We ran r2SCAN+rVV10 on the etch step CCl4(g) → CCl3 (on 1 Ag) + Cl (on 3 Ag) (CCl4 breaking its C-Cl bond) on clean Ag(111) (1.15 nm² surface cell) and found that its Bader charge of the reacting Ag at the TS is 0.06 e, its Bader charge of the reacting C at the TS is 0.46 e and its Bader charge of the reacting Cl at the TS is -0.32 e.